{"formula": "melt-quenched amorphous Si-N-O (40 at.% N and 20 at.% O, balance Si)", "case": "H(i)", "xc": "HSE06", "remark": "this method failed its lab check in oxides; a learned potential made the glass", "SD of the (0/-1) level above EV over sites [eV]": 0.89, "SD of the (+1/-1) level above EV over sites [eV]": 0.58}